Simulation summary

A Zn atom (bonded to 4 O; 3.84 Å from the defect) at an O vacancy (charge 0; the missing O was bonded to 2 In and 2 Zn; nearest metals In at 1.7 Å, Zn at 1.9 Å, Zn at 2.1 Å, In at 2.9 Å and Zn at 3.2 Å) in a-In-Zn-O (cation ratio In:Zn = 1:5) was studied in HSE06 on r2SCAN geometries (remark: such values missed their lab check; a learned potential made the glass; it may ionize in a larger cell), where its C_Q(⁶⁷Zn) equals 15.4 MHz. Within r²SCAN, a Zn atom (bonded to 5 O; 3.83 Å from the defect) at an O vacancy with one H 3.6 Å away (charge -1; as H on metal; the missing O was bonded to 4 Zn; the metals nearest to the vacant site are Zn at 1.6 Å, In at 1.6 Å, Zn at 1.9 Å, Zn at 3.3 Å and Zn at 3.5 Å) in amorphous In-Ga-Zn oxide (In:Ga:Zn = 1:3:6) (remark: such values missed their lab check; a learned potential made the glass; metals trap two of the electrons, and in HSE06 such forms are almost never as stable as charge +1) is found to have a C_Q(⁶⁷Zn) of 17.1 MHz and a quadrupole asymmetry parameter η of 0.37.